Simulation summary

crystal & theory & ideal work of separation (W$_{sep}$) [J m-2] & shortest interfacial contact distance [Å] & interfacial dipole energy [eV] \\
\hline
Bi$_2$O$_2$Te(101) (I4/mmm)/Ag$_2$ZnSiS$_4$(010) (Pc) junction & r2SCAN+rVV10 & 0.530 & 2.70 & -1.87 \\